Calculated properties

Au$_{5}$In$_{6}$Sb$_{4}$ (space group P1, triclinic), Pb substituting for In (site 5 of 6), 1 in every 12 substituted; r2SCAN; substitution energy E$_{sub}$: 0.33 eV